| Compound | System | Functional | Result |
|---|---|---|---|
| the gas-phase protolysis SiHF(CH3)2 + HF → SiHF2CH3 + CH4 | - | ωB97X-D3(BJ) | length of the first reactant's silicon–carbon bond undergoing reaction 1.86 angstrom; MBO of the reacting Si–C bond in reactant 1 1.12; Hirshfeld charge of Si in the first reactant 0.44 e; separation between the H and F atoms of the second reactant's reacting bond 0.93 angstrom; Mayer bond order in reactant 2 of the H–F bond involved in the reaction 0.97 |
| intermediate in the aqueous cleavage of the Si-C bond of Si(OH)2F-CH2SiH3 (a cluster model of SiC or SiCO) by HF with H3O⁺ | 3 further explicit waters, etchant at 1 mol/L, its parts already together, associative path; at this point: adduct | B3LYP-D4/C-PCM | Si–C_LG distance (LG: leaving group) 1.865 angstrom |
| gas-phase proton-transfer reaction SiCl(CH3)2(OCH3) + CH3OH → SiCl(CH3)(OCH3)2 + CH4 | - | ωB97X-D3(BJ) | length of the first reactant's silicon–carbon bond undergoing reaction 1.85 angstrom; MBO of the reacting Si–C bond in reactant 1 1.17; Hirshfeld charge of Si in the first reactant 0.43 e; separation between the H and O atoms of the second reactant's reacting bond 0.96 angstrom; Mayer bond order in reactant 2 of the H–O bond involved in the reaction 0.98 |
| second transition state in the aqueous cleavage of the Si-C bond of SiF3-CH2SiH3 (a cluster model of SiC or SiCO) by water (helped by NH3) | 3 further explicit waters, etchant at 1 mol/L, associative path; at this point: Si-O forms, Si-C breaks and H transfer | B3LYP-D4/C-PCM | Si–C_LG distance (LG: leaving group) 2.236 angstrom; magnitude of the imaginary vibrational frequency 1431 cm-1; r(Si–O, forming) 1.855 angstrom; ∠(incoming group···central atom–leaving group) 77 deg |